We ran GGA-PBEsol on F on an interstitial site at the 1/2⟨111⟩ dislocation of screw character in tantalum (space group Im-3m) (b = 1/2⟨111⟩, ξ ∥ ⟨111⟩, defect repeated periodically every 8.5 Å along the line) and found that its distance from F to its nearest atom (at the core) is 2.13 Å, its Löwdin charge of F (at the core) is -0.28 e, its distance of its best site from the core's centre is 2.1 Å and its excess Voronoi volume of its best site in the clean core is 1.6 %.